Task: estimate the DFT (r2SCAN) result for a Zn atom (bonded to 4 O and 1 H; to 5 O without the defect; 2.15 Å from the defect) at an O vacancy holding one H (charge +1; as H on metal; the missing O was bonded to 1 In, 2 Ga and 1 Zn; nearest metals Ga at 1.8 Å, Zn at 2.1 Å, In at 2.3 Å, Ga at 2.3 Å and Ga at 3.4 Å) in InGaZnO4 in the amorphous state (remark: not checked against measurements; a learned potential made the glass; without the cell's charged background, about 0.2 eV higher per unit of positive charge; with the core hole its sign may differ).
Answer: initial-state Zn 1s binding-energy shift (relative to its element's mean in the defect-free film) 0.23 eV and initial-state Zn 1s binding-energy shift (relative to the same atom without the defect) 0.50 eV

Q: What does DFT (r2SCAN) give for a Zn atom (bonded to 4 O; 2.77 Å from the defect) at interstitial H (charge -1; as H on metal; nearest metals Zn at 1.7 Å, Zn at 1.7 Å, Zn at 2.5 Å, Zn at 2.7 Å and Zn at 2.8 Å) in amorphous oxide of In and Zn in the atomic ratio 1:3 (remark: not checked against measurements; a learned potential made the glass; usually not the lowest form at this charge; without the cell's charged background, about 0.2 eV higher per unit of positive charge; with the core hole its sign may differ)?
A: The initial-state Zn 1s binding-energy shift (relative to its element's mean in the defect-free film) is 0.19 eV and the initial-state Zn 1s binding-energy shift (relative to the same atom without the defect) is -0.07 eV.